DFT results

Within r2SCAN+rVV10, melt-quenched amorphous TiO2–Ta2O5–GeO2–Nb2O5 (58 mol% TiO2, 13.6 mol% Ta2O5, 23.7 mol% GeO2, 4.7 mol% Nb2O5) (remark: a learned potential made the glass) is found to have a dens. of 4.898 g/cm^3, an E of 91.6 GPa, an average cation CN of 5.18, a mean nearest-neighbour bond distance of 1.898 Å and an energy of formation ΔE_f of -2.88 eV per atom.

Within a learned potential, amorphous Al55Si45 oxide is found to have a dens. of 2.545 g/cm^3, a number density n of 75.82 atoms/nm³ and an average cation coordination of 4.186.

melt-quenched amorphous La2O3–Al2O3–SiO2 (80.2 mol% La2O3, 8.5 mol% Al2O3, 11.3 mol% SiO2) was studied in r2SCAN+rVV10 (remark: a learned potential made the glass), where its dens. equals 5.896 g/cm^3, its E equals 80.0 GPa, its average cation CN equals 6.20, its mean nearest-neighbour bond distance equals 2.396 Å and its energy of formation ΔE_f equals -3.62 eV per atom.

amorphous In74Al13Hf13 oxide was studied in r²SCAN (remark: a learned potential made the glass), where its zero-frequency dielectric constant equals 15.0.

Within r2SCAN with HSE06's shift, melt-quenched amorphous TiO2-HfO2 (molar ratio 79:21) (remark: a learned potential made the glass) is found to have a computed optical band gap (Tauc) of 4.09 eV and a RI at 633 nm of 2.366.

Within r2SCAN with HSE06's shift, melt-quenched amorphous Ge30Te26Se20S24 (at.%) (remark: a learned potential made the glass) is found to have a RI at 1550 nm of 2.854.

Within r2SCAN+rVV10, melt-quenched amorphous SnO2-ZnO-In2O3 (molar ratio 82.5:14.4:3.1) (remark: a learned potential made the glass) is found to have a dens. of 6.594 g/cm^3, an E of 121 GPa, an average cation CN of 5.75, a mean nearest-neighbour bond distance of 2.068 Å and an energy of formation ΔE_f of -1.73 eV per atom.

amorphous Hf60Zr28Ti12 oxide was studied in r2SCAN with HSE06's shift (remark: a learned potential made the glass), where its computed optical band gap (Tauc) equals 4.42 eV and its RI at 633 nm equals 2.160.

Within r2SCAN+D3, melt-quenched amorphous Ge18As15Te44.9Se22.1 (at.%) (remark: a learned potential made the glass) is found to have a computed band gap excluding tail states of 1.14 eV.

amorphous Si71P29 oxide was studied in r2SCAN with HSE06's shift (remark: a learned potential made the glass), where its computed optical band gap (Tauc) equals 7.48 eV and its RI at 633 nm equals 1.493.

amorphous Ge23Sb23Se54 was studied in r2SCAN+rVV10 (remark: a learned potential made the glass), where its dens. equals 4.942 g/cm^3, its E equals 21.6 GPa, its average CN equals 2.75, its mean nearest-neighbour bond distance equals 2.542 Å and its energy of formation ΔE_f equals -0.145 eV per atom.

melt-quenched amorphous SnO2–Al2O3–ZnO (76.4 mol% SnO2, 12.4 mol% Al2O3, 11.2 mol% ZnO) was studied in r2SCAN with HSE06's shift (remark: a learned potential made the glass), where its RI at 633 nm equals 1.998.

Within r2SCAN with HSE06's shift, melt-quenched amorphous Sb39Se61 (at.%) (remark: a learned potential made the glass) is found to have a RI at 1550 nm of 3.346.

melt-quenched amorphous Ge40Si11Te16.2Se32.8 (at.%) was studied in HSE06 (remark: a learned potential made the glass), where its computed band gap excluding tail states equals 1.76 eV.

amorphous Ge33Si14Te39.2Se13.8 was studied in HSE06 (remark: a learned potential made the glass), where its computed band gap excluding tail states equals 1.58 eV.

amorphous Si54P27Ti19 oxide was studied in r2SCAN+rVV10 (remark: a learned potential made the glass), where its dens. equals 2.544 g/cm^3, its E equals 68.3 GPa, its average cation CN equals 4.21, its mean nearest-neighbour bond distance equals 1.658 Å and its energy of formation ΔE_f equals -2.84 eV per atom.